Simulation summary

IrCo4 (I4/mmm, no. 139) by DFT (r2SCAN) → net magnetization 1.59 μB/atom
MnCo (Pmma, no. 51), (100) face, 9.7 Å thick by DFT (r2SCAN) → work function φ 5.32 eV
Mg2HgS3 (Fdd2), Cd substituting for Hg, 25% Cd by DFT (r2SCAN) → calculated widest DOS gap near the Fermi level E_F 2.321 eV, calculated energy gap between occupied and unoccupied states 2.321 eV
ordered Ta1.5Nb0.5WRu (Pmm2, no. 25), neutral W_Ta center (site 1 of 3), 32-atom supercell by DFT-PBEsol → density of electronic states g(E) within roughly 0.4 eV on either side of the Fermi level 0.594 states/eV per atom
HgZn2SeTe2 (P3m1, no. 156), I_Se center (next to 4 Zn), on 1 of 6 sublattice sites by vdW-DF3-opt2 → energy of substitution 0.55 eV
Ru2Si, (010) film, film thickness ~8 Å by vdW-DF2 → work function φ 5.06 eV
AlB2N3 (P63/mcm, no. 193) by rVV10 → calculated bandgap energy 2.93 eV
SrCu3 (R-3m, no. 166), (11-20) face, 8.3 Å thick by DFT-PBEsol → density of electronic states g(E) within roughly 0.2 eV on either side of the Fermi level 0.418 states/eV per atom
ordered HfPtS1.5Se2.5, Te_S center (site 1 of 3) in a sheet, on 1 of 9 sublattice sites by BEEF-vdW → calculated widest DOS gap near the Fermi level E_F 0.709 eV, calculated energy gap between occupied and unoccupied states 0.709 eV
TiNbMoGa (P4mm, no. 99), Pb_Ga center, on 1 of 8 sublattice sites by DFT (r2SCAN) → energy of substitution 1.57 eV
Y2Cr2CSi2 (C2/m), neutral Cr-on-Y antisite, 28-atom cell by DFT (r2SCAN) (remark: doubtful) → spin polarization near the Fermi level 11.63 %, total spin moment per cell 4.264 μB, largest on-site spin moment 3.347 μB
Li4ZnN2 (R-3m, no. 166), (11-20) face, 9.0 Å thick by PET-OMAD-S+D3(BJ) (machine-learned potential) → specific surface energy 1.37 J/m^2
Al3P2As (P-4m2, no. 115), neutral V_Al center (site 2 of 4), 48-atom supercell by hybrid DFT (HSE06) (remark: doubtful: the cell, or its vacuum, may be too small for this result) → calculated widest DOS gap near the Fermi level E_F 1.440 eV
Co3Pd2Ni3 (R3m, no. 160), (11-20) face, 3.8 Å thick by r²SCAN+rVV10 (remark: doubtful) → spin polarization near the Fermi level -54.44 %
chalcopyrite cadmium silicon arsenide, Pb_Cd center, on 1 of 8 sublattice sites by hybrid DFT (HSE06) → calculated energy gap between occupied and unoccupied states 0.000 eV
ZrGa2Al3 (C2/c, no. 15) by r²SCAN+SOC → density of electronic states g(E) within roughly 0.4 eV on either side of the Fermi level 0.323 states/eV per atom